Relaxed structures from a DFT study of atomic P adsorbed on Cu(111)

They can include metastable forms and reference structures, such as a clean host or a free molecule. Learned potentials proposed many of the starting structures, and made any amorphous part.

A slab (Cu64P), relaxed in rev-vdW-DF2 with the first 32 atoms held:
65
Lattice="10.2041 0 0 -5.102 8.837 0 0 0 20" pbc="T T F"
Cu 1.276 0.736 6
Cu 3.826 0.736 6
Cu 6.378 0.736 6
Cu 8.929 0.736 6
Cu 0 2.946 6
Cu 2.551 2.946 6
Cu 5.102 2.946 6
Cu 7.653 2.946 6
Cu -1.276 5.155 6
Cu 1.275 5.155 6
Cu 3.826 5.155 6
Cu 6.378 5.155 6
Cu -2.551 7.364 6
Cu 0 7.364 6
Cu 2.551 7.364 6
Cu 5.102 7.364 6
Cu 0 0 8.083
Cu 2.551 0 8.083
Cu 5.102 0 8.083
Cu 7.653 0 8.083
Cu -1.276 2.209 8.083
Cu 1.275 2.209 8.083
Cu 3.826 2.209 8.083
Cu 6.378 2.209 8.083
Cu -2.551 4.418 8.083
Cu 0 4.418 8.083
Cu 2.551 4.418 8.083
Cu 5.102 4.418 8.083
Cu -3.827 6.628 8.083
Cu -1.276 6.628 8.083
Cu 1.276 6.628 8.083
Cu 3.826 6.628 8.083
Cu -0.03 1.49 10.134
Cu 2.518 1.491 10.138
Cu 1.24 3.7 10.148
Cu 6.347 3.7 10.148
Cu -3.859 8.12 10.138
Cu -1.298 8.114 10.148
Cu 3.793 8.123 10.148
Cu 5.078 1.484 10.156
Cu 7.618 1.484 10.158
Cu -1.303 3.706 10.158
Cu 3.791 3.707 10.154
Cu -2.572 5.906 10.156
Cu -0.023 5.913 10.164
Cu 2.513 5.913 10.156
Cu 5.062 5.909 10.154
Cu 1.245 8.11 10.164
Cu 1.234 0.76 12.207
Cu 3.769 0.778 12.203
Cu 6.339 0.769 12.236
Cu 8.905 0.781 12.201
Cu -0.051 2.944 12.201
Cu 2.515 2.947 12.201
Cu 5.063 2.969 12.214
Cu 7.61 2.971 12.211
Cu 1.231 5.087 12.246
Cu -1.323 5.172 12.236
Cu 3.787 5.178 12.229
Cu 6.338 5.176 12.214
Cu -2.616 7.393 12.203
Cu 2.587 7.436 12.246
Cu 5.083 7.394 12.201
Cu -0.115 7.431 12.261
P 1.245 6.645 13.828

A slab (Cu64P), relaxed in rev-vdW-DF2 with the first 32 atoms held:
65
Lattice="10.2041 0 0 -5.102 8.837 0 0 0 20" pbc="T T F"
Cu 1.276 0.736 6
Cu 3.826 0.736 6
Cu 6.378 0.736 6
Cu 8.929 0.736 6
Cu 0 2.946 6
Cu 2.551 2.946 6
Cu 5.102 2.946 6
Cu 7.653 2.946 6
Cu -1.276 5.155 6
Cu 1.275 5.155 6
Cu 3.826 5.155 6
Cu 6.378 5.155 6
Cu -2.551 7.364 6
Cu 0 7.364 6
Cu 2.551 7.364 6
Cu 5.102 7.364 6
Cu 0 0 8.083
Cu 2.551 0 8.083
Cu 5.102 0 8.083
Cu 7.653 0 8.083
Cu -1.276 2.209 8.083
Cu 1.275 2.209 8.083
Cu 3.826 2.209 8.083
Cu 6.378 2.209 8.083
Cu -2.551 4.418 8.083
Cu 0 4.418 8.083
Cu 2.551 4.418 8.083
Cu 5.102 4.418 8.083
Cu -3.827 6.628 8.083
Cu -1.276 6.628 8.083
Cu 1.276 6.628 8.083
Cu 3.826 6.628 8.083
Cu -0.036 1.492 10.148
Cu 5.072 1.49 10.148
Cu -2.574 5.905 10.148
Cu 2.518 5.914 10.148
Cu 5.069 5.911 10.138
Cu -3.86 8.12 10.137
Cu 3.797 8.118 10.134
Cu 2.515 1.499 10.154
Cu 7.626 1.497 10.158
Cu -1.298 3.703 10.164
Cu 1.237 3.705 10.156
Cu 3.787 3.7 10.154
Cu 6.356 3.697 10.156
Cu -0.03 5.901 10.164
Cu -1.299 8.112 10.157
Cu 1.241 8.112 10.158
Cu 1.24 0.737 12.2
Cu 8.878 0.735 12.2
Cu 3.788 0.761 12.214
Cu 6.334 0.762 12.211
Cu -0.044 2.879 12.246
Cu 2.511 2.97 12.229
Cu 5.062 2.968 12.213
Cu 7.606 2.964 12.236
Cu 1.312 5.229 12.247
Cu 3.808 5.186 12.201
Cu 6.314 5.185 12.204
Cu -2.608 7.406 12.203
Cu -0.038 7.397 12.236
Cu 2.527 7.41 12.201
Cu 5.061 7.388 12.207
Cu -1.389 5.222 12.26
P -0.029 4.436 13.828

A slab (Cu64P), relaxed in rev-vdW-DF2 with the first 32 atoms held:
65
Lattice="10.2041 0 0 -5.102 8.837 0 0 0 20" pbc="T T F"
Cu 1.276 0.736 6
Cu 3.826 0.736 6
Cu 6.378 0.736 6
Cu 8.929 0.736 6
Cu 0 2.946 6
Cu 2.551 2.946 6
Cu 5.102 2.946 6
Cu 7.653 2.946 6
Cu -1.276 5.155 6
Cu 1.275 5.155 6
Cu 3.826 5.155 6
Cu 6.378 5.155 6
Cu -2.551 7.364 6
Cu 0 7.364 6
Cu 2.551 7.364 6
Cu 5.102 7.364 6
Cu 0 0 8.083
Cu 2.551 0 8.083
Cu 5.102 0 8.083
Cu 7.653 0 8.083
Cu -1.276 2.209 8.083
Cu 1.275 2.209 8.083
Cu 3.826 2.209 8.083
Cu 6.378 2.209 8.083
Cu -2.551 4.418 8.083
Cu 0 4.418 8.083
Cu 2.551 4.418 8.083
Cu 5.102 4.418 8.083
Cu -3.827 6.628 8.083
Cu -1.276 6.628 8.083
Cu 1.276 6.628 8.083
Cu 3.826 6.628 8.083
Cu -0.032 1.491 10.138
Cu 2.529 1.485 10.148
Cu 7.619 1.494 10.148
Cu -1.305 3.698 10.134
Cu 1.243 3.7 10.138
Cu -0.036 5.908 10.148
Cu 5.072 5.908 10.148
Cu 5.073 1.481 10.165
Cu 3.803 3.692 10.156
Cu 6.344 3.693 10.158
Cu -2.578 5.915 10.158
Cu 2.516 5.915 10.154
Cu -3.847 8.115 10.156
Cu -1.298 8.121 10.164
Cu 1.238 8.122 10.156
Cu 3.787 8.117 10.154
Cu 1.212 0.764 12.203
Cu 6.414 0.806 12.247
Cu 8.911 0.765 12.201
Cu -0.041 2.968 12.207
Cu 2.494 2.986 12.203
Cu 5.065 2.977 12.235
Cu 7.63 2.988 12.201
Cu -1.326 5.151 12.2
Cu 1.241 5.154 12.201
Cu 3.789 5.177 12.214
Cu 6.335 5.179 12.211
Cu -0.044 7.294 12.245
Cu -2.597 7.38 12.236
Cu 2.512 7.386 12.229
Cu 5.063 7.384 12.214
Cu 3.712 0.801 12.262
P 5.073 0.014 13.828

A slab (Cu64P), relaxed in rev-vdW-DF2 with the first 32 atoms held:
65
Lattice="10.2041 0 0 -5.102 8.837 0 0 0 20" pbc="T T F"
Cu 1.276 0.736 6
Cu 3.826 0.736 6
Cu 6.378 0.736 6
Cu 8.929 0.736 6
Cu 0 2.946 6
Cu 2.551 2.946 6
Cu 5.102 2.946 6
Cu 7.653 2.946 6
Cu -1.276 5.155 6
Cu 1.275 5.155 6
Cu 3.826 5.155 6
Cu 6.378 5.155 6
Cu -2.551 7.364 6
Cu 0 7.364 6
Cu 2.551 7.364 6
Cu 5.102 7.364 6
Cu 0 0 8.083
Cu 2.551 0 8.083
Cu 5.102 0 8.083
Cu 7.653 0 8.083
Cu -1.276 2.209 8.083
Cu 1.275 2.209 8.083
Cu 3.826 2.209 8.083
Cu 6.378 2.209 8.083
Cu -2.551 4.418 8.083
Cu 0 4.418 8.083
Cu 2.551 4.418 8.083
Cu 5.102 4.418 8.083
Cu -3.827 6.628 8.083
Cu -1.276 6.628 8.083
Cu 1.276 6.628 8.083
Cu 3.826 6.628 8.083
Cu 5.068 1.486 10.149
Cu 7.624 1.497 10.143
Cu 1.254 3.696 10.15
Cu -0.035 5.906 10.143
Cu 5.077 5.907 10.144
Cu -1.304 8.125 10.149
Cu 1.245 8.119 10.149
Cu -0.022 1.486 10.15
Cu 2.522 1.49 10.168
Cu -1.295 3.694 10.155
Cu 3.795 3.704 10.152
Cu 6.337 3.694 10.154
Cu -2.581 5.922 10.154
Cu 2.523 5.907 10.151
Cu -3.86 8.119 10.152
Cu 3.8 8.119 10.151
Cu 6.36 0.757 12.204
Cu 8.87 0.756 12.201
Cu -0.041 2.971 12.232
Cu 5.072 2.977 12.231
Cu 7.614 2.97 12.211
Cu -1.315 5.18 12.211
Cu 1.231 5.199 12.201
Cu 3.796 5.204 12.201
Cu 6.341 5.178 12.206
Cu -2.591 7.377 12.231
Cu -0.025 7.373 12.204
Cu 2.512 7.389 12.22
Cu 5.046 7.37 12.201
Cu 1.165 0.712 12.26
Cu 3.851 0.724 12.254
Cu 2.518 3.058 12.259
P 2.507 1.502 13.842
